Simulation summary

CaCN2 [R-3m], -0.5% biaxial strain in the (0001) plane
functional: SevenNet-0 (machine-learned potential)
energy relative to the unstrained cell: 0.251 meV/atom
mean in-plane stress, positive in tension: -0.543 GPa